DFT results

Compound & Symmetry & Case & Theory & Remark & Result \\
\hline
CO on the (101) surface of α-cristobalite SiO$_{2}$ carrying 4.9 Si–H groups per nm² & - & non-dissociative adsorption, θ = 0.61 nm⁻² & rev-vdW-DF2//r2SCAN+rVV10 & not checked against measurements & E$_{slab}$+ads − E$_{slab}$ − E$_{ads}$,free -0.11 eV \\
amorphous In-Ga-Zn oxide (In:Ga:Zn = 4:1:1) & - & In atom (bonded to 6 O at 2.12 to 2.29 Å), defect-free, quenched sample 7 & HSE06 on r2SCAN geometries & such values missed their lab check, which had only other elements; a learned potential made the glass & nuclear quadrupole interaction constant C_Q(¹¹⁵In) -191 MHz \\
GaAs cluster Ga(OH)$_{2}$(H$_{2}$O)-AsH$_{2}$, first transition state of aqueous Ga-As bond oxidation by H$_{2}$O$_{2}$ & - & 1 further explicit water, etchant at 1 mol/L, multistep oxidation; at this point: Ga-O forms and Ga-O breaks & B3LYP-D4/C-PCM & - & Ga-As bond distance (bond to the leaving group) 2.413 Å; imaginary frequency (absolute value) 88 1/cm; r(Ga–O, forming) 2.189 Å; attack angle relative to the bond to the leaving group 104 deg \\
orthorhombic HfO$_{2}$ & Pca2$_{1}$ & substitutional Zr impurity at the Hf site, charge -1, spin 1/2, about C1 symmetry, nucleus: Zr with 7 O at 2.10 to 2.29 Å, part of the defect and with the most spin & PBEsol on HSE06 geometries & not checked against measurements; the electron may be partly the host's own & ⁹¹Zr nuclear quadrupole coupling constant (NQCC) 28.2 MHz \\
interstitial N atom beneath the Cu(110) surface & - & 1.8 N atoms/nm², lowest-energy site within 2.15 Å below the surface & rev-vdW-DF2 & a host atom moved far off its site & h_N above the clean-surface top atomic plane -0.38 Å; nearest-neighbor N–Cu distance 1.87 Å; net charge on nitrogen (Bader partitioning) -1.02 e \\
a shorted capacitor of wurtzite Al0.67Sc0.33N (0001) between Ru(0001) electrodes & - & 8 cation planes thick, ordered alloy with zigzag chains of the rarer cation, hcp Ru strained to fit the film, abrupt single-domain model, with 2/3 N added for each outermost cation at its top interface, polarized away from the top interface & TASK on r2SCAN+rVV10 geometries & not checked against measurements & n-type Schottky barrier shift at the top interface with respect to the stoichiometric case 1.09 eV \\
bond-breaking step MoOCl$_{3}$* → MoCl$_{3}$* + oxygen adatom on molybdenum (110) with a preadsorbed C$_{2}$H$_{5}$ density of 3.6 nm⁻² & - & slab cell with a surface area of 1.12 nm² & r2SCAN+rVV10//rev-vdW-DF2 & the same calculation in rev-vdW-DF2 missed its lab check on clean surfaces' barriers; the layer rearranges into a higher form than its reference, and a lower one may exist; only an estimate, as no saddle converged & transition-state energy relative to the gas-phase reactant -4.40 eV; E$_{TS}$(covered) − E$_{TS}$(clean), both relative to the gas phase 0.80 eV \\
amorphous In-Ga-Zn oxide (In:Ga:Zn = 3:1:2) & - & O atom (bonded to 1 In, 1 Ga and 2 Zn; 2.83 Å from the defect) at an O vacancy with one H 3.6 Å away (charge -1; as H on metal; the missing O was bonded to 3 In and 1 Ga; the metals nearest to the vacant site are Zn at 1.5 Å, Ga at 1.6 Å, In at 2.5 Å, Zn at 2.8 Å and Zn at 3.5 Å) & r²SCAN & such values missed their lab check; a learned potential made the glass; it may ionize in a larger cell; metals trap two of the electrons, and in HSE06 such forms are almost never as stable as charge +1 & ¹⁷O quadrupole coupling constant (C_Q) -2.19 MHz; quadrupole asymmetry parameter η 0.62 \\
amorphous indium-zinc oxide (1:5 In:Zn) & - & O atom (neighbours Zn at 1.93 Å (which has 4 O), Zn at 2.04 Å (4 O), Zn at 2.07 Å (4 O), In at 2.18 Å (5 O)), defect-free, melt-quenched sample 3, broadened by 1 eV, energy scale aligned to the experimental peak of ZnO & LAK with a full core hole on r2SCAN geometries & not checked against measurements; a learned potential made the glass & O K-edge XANES peak height (absolute cross section, peak 1 of 5) 0.84 Mb; O K-edge XAS peak cross-section (peak 2 of 5) 0.77 Mb; O K-edge NEXAFS cross section at the 3rd of 5 maxima 0.55 Mb; O K-edge NEXAFS peak height (absolute cross section, 4th of 5 peaks) 0.51 Mb; O K-edge NEXAFS peak height (absolute cross section, 5th of 5 peaks) 0.39 Mb \\
bilayer of boron phosphide on WSSe (Se-W-S from the bottom) in AbA Bc stacking & - & site letters run upward, cations lowercase and anions uppercase, layers constrained to equal in-plane lattice constants & rev-vdW-DF2 with spin-orbit coupling & not checked against measurements & calculated energy gap 0.9 eV \\
amorphous indium-zinc oxide (1:2 In:Zn) & - & O atom (bonded to 1 In and 3 Zn; 2.67 Å from the defect) at an O vacancy holding two H (charge +2; as one H on metal and a hydroxyl; the missing O was bonded to 1 In and 3 Zn; nearest metals Zn at 1.9 Å, Zn at 2.0 Å, In at 2.2 Å, Zn at 2.2 Å and Zn at 2.8 Å) & r²SCAN & such values missed their lab check; a learned potential made the glass & ¹⁷O quadrupole coupling constant (C_Q) 2.29 MHz; quadrupole asymmetry parameter η 0.48 \\
Cl-for-O substitution in amorphous Ga-Zn oxide with 1 Ga to every 2 Zn & - & site mean & HSE06 + transition-state theory with r2SCAN prefactors & a learned potential made the glass; not checked against measurements; a lower hop is often missed; one hop doesn't show how mobile it is & log10 Γ for the lowest-barrier hop of Cl to another site, Γ in s⁻¹, q = +1, 100 °C -11.5; log10 Γ for the lowest-barrier hop of Cl to another site, Γ in s⁻¹, q = +1, 250 °C -4.3; log10 Γ for the lowest-barrier hop of Cl to another site, Γ in s⁻¹, q = +1, 400 °C -0.4 \\
hydroxylated α-Al2O3(1-102), with 4.1 terminal OH and 4.1 bridging OH per nm² & - & etch step HF(g) → F (on 1 Al) + H (on 1 O) (HF splitting its H-F bond, starting over Al and O), 1.22 nm² cell & RPBE//r2SCAN+rVV10 & not checked against measurements & energy of reaction (infinitely separated reactants to product) -1.50 eV \\
Mg_6 cluster on monolayer MoTe$_{2}$ & - & prior to any reaction with the substrate & HSE06+D3(BJ)//r2SCAN+rVV10 & the same calculation in r2SCAN+rVV10 missed its lab check; the program warned about an electronic state & E$_{upright}$/heaped − E$_{flat}$ 0.13 eV \\
clean Al(100) + 12.6 F/nm² & - & recoil ejection of Al from the surface, kick along the outward normal to the Al atom, which has 6 Al-F and 2 Al-Al bonds to the surface and lies 1.16 Å below the highest atom, 1.27 nm² cell at 0 K, one trajectory after a recoil of 13.11 eV & r2SCAN molecular dynamics & - & sphere-integrated magnetic moment on the Al after 5.74 fs 0.00 μ_B; sphere-integrated magnetic moment on the Al after 12.86 fs 0.00 μ_B; sphere-integrated magnetic moment on the Al after 20.32 fs 0.24 μ_B; sphere-integrated magnetic moment on the Al after 30.25 fs 0.00 μ_B; sphere-integrated magnetic moment on the Al after 40.91 fs 0.00 μ_B; sphere-integrated magnetic moment on the Al after 50.21 fs 0.00 μ_B \\
Al$_{2}$MgO$_{4}$ spinel & - & substitutional Rh impurity at the Mg site, Δμ$_{i}$ = 0 for all elements, relative to the elemental phases & rev-vdW-DF2 with HSE06 band edges & not checked against measurements & defect formation energy at mid-gap 7.47 eV; most stable charge state with the Fermi level at midgap 0.00 e \\
precursor complex in the gas-phase ligand metathesis of MoO(CH$_{3}$)$_{3}$Cl with Al(CH$_{3}$)$_{3}$ giving MoO(CH$_{3}$)$_{4}$ and Al(CH$_{3}$)$_{2}$Cl & - & singlet spin state & ωB97X-D3(BJ) & - & entropy change from the isolated reactants at 298 K and 1 bar -176.1 J/(mol K); O–Al distance for the extra bond between the two reactants 2.03 Å; O–Al Mayer BO (additional inter-reactant bond) 0.33; Σq_Hirshfeld (atoms of reactant 1) 0.27 e \\
diamond cubic Si & - & complex formed by a substitutional Bi dopant and a substitutional Te dopant, most favourable atomic arrangement for each defect charge & HSE & - & hydrostatic strain-induced shift in formation energy for charge state q = 0 at ΔV/V = -1.5% 226 meV; hydrostatic strain-induced shift in formation energy for charge state q = 0 at ΔV/V = +1.5% -224 meV; strain-induced change in formation energy of the defect in charge state 0, most favourable orientation, (001) biaxial strain of -2% 311 meV; strain-induced shift in formation energy for the lowest-energy defect orientation, uniaxial stress along [110], -1% strain, q = 0 63 meV; strain-induced shift in formation energy for the lowest-energy defect orientation, uniaxial stress along [110], +1% strain, q = 0 -113 meV \\
AlN(000$\bar{1}$) covered with H & - & reaction Zn(C2H5)2(g) + H* → ZnC2H5* + C2H6(g) (exchange with a surface group; the molecule's C atom bonds to the surface group's H atom, and the rest of the molecule stays on the surface) at a surface N atom, H on three of every four top atoms, 1.00 nm² cell & RPBE//r2SCAN+rVV10 & not checked against measurements & energy change on reactant adsorption (adsorbed minus separated) 0.06 eV; ΔE from infinitely separated reactants to infinitely separated products -0.39 eV; reaction energy from isolated reactants to adsorbed products (before desorption) -0.20 eV; energy cost of releasing the product molecule from the surface into the gas phase -0.19 eV \\
cluster of 6 Pt atoms on W(110) precovered with 0.5 ML of O at threefold sites in a (2×1) pattern & - & most stable configuration found, no reaction with the surface & GGA-PBEsol & the same calculation in r2SCAN+rVV10 missed its lab check; a larger cell may hold a lower, longer shape; rests on an intact structure that is metastable against reacting with the surface & average adatom–adatom binding energy per atom of the cluster, isolated-adatom reference (positive = attractive) -0.38 eV; ΔE for detaching one adatom to infinite separation on the surface -0.09 eV; energy per atom above the bulk-metal reference 0.77 eV; energy to split into supported clusters of 4 and 2 atoms -1.38 eV; energy to split into supported clusters of 3 and 3 atoms -3.48 eV \\
InGaZnO$_{4}$ in the amorphous state & - & In atom (bonded to 5 O; to 6 O without the defect; 2.55 Å from the defect) at an O vacancy with one H 2.4 Å away (charge -1; as H on metal; the missing O was bonded to 3 In and 1 Ga; the metals nearest to the vacant site are Ga at 1.4 Å, In at 1.9 Å, In at 2.1 Å, In at 2.5 Å and Ga at 3.4 Å) & LAK on r2SCAN geometries & such values missed their lab check, which had only other elements; a learned potential made the glass; it may ionize in a larger cell; metals trap two of the electrons, and in HSE06 such forms are almost never as stable as charge +1; the sign means little, as η is near 1 & nuclear quadrupole interaction constant C_Q(¹¹⁵In) 157 MHz \\
amorphous indium-gallium oxide (1:1 In:Ga) & - & In atom (bonded to 5 O; 3.98 Å from the defect) at an O vacancy with one H 3.2 Å away (charge -1; as H on metal; the missing O was bonded to 3 In and 1 Ga; the metals nearest to the vacant site are Ga at 1.7 Å, In at 1.8 Å, In at 2.5 Å, Ga at 3.6 Å and Ga at 3.7 Å) & LAK on r2SCAN geometries & such values missed their lab check, which had only other elements; a learned potential made the glass; metals trap two of the electrons, and in HSE06 such forms are almost never as stable as charge +1 & nuclear quadrupole interaction constant C_Q(¹¹⁵In) -373 MHz \\
m-ZrO$_{2}$ & - & C at an interstitial site, spin-polarized, total moment 0 μB at charge state +4 and 1 μB at charge state +3, not the lowest-energy structure but a metastable one at charge state +4 & HSE06 + one-dimensional multiphonon theory & one charge is never the lowest (negative U); the host also self-traps holes; the repulsion is overstated; depends on where the coupling is taken; such values missed their lab check badly, and real capture can be far faster & direct NMP hole capture cross section, 300 K, charge state +3 2.5e-21 cm²; direct NMP hole capture cross section, 150 K, charge state +3 2.6e-23 cm²; direct NMP hole capture cross section, 450 K, charge state +3 2.5e-20 cm²; nonradiative hole capture coefficient at room temperature, direct multiphonon emission, for a centre initially in charge state +3 1.6e-14 cm³/s; thermal activation energy of σ$_{p}$ near 300 K, hole capture by the defect in charge state +3 0.15 eV \\
amorphous organosilicate dielectric (SiCOH) with a CH$_{2}$ bridge fraction of 0.25 (model composition Si$_{32}$C$_{16}$O$_{48}$H$_{32}$) & - & reaction Si-C + H2S → Si-SH + H-C of one molecule with one Si-C bond, one site picked for a low-lying TS, d(Si–C) = 1.85 Å, attacked Si bound to 2 O + 2 C, leaving C to 2 H + 2 Si, ∠Si–C–X = 106°, 111°, 114° & PBE0-D3(BJ) on r2SCAN+rVV10 geometries & the same calculation in r2SCAN+rVV10 missed its lab check on reaction energies; the glass is a bond-switching model & energy of the product minus that of the free molecule plus the empty glass 0.25 eV \\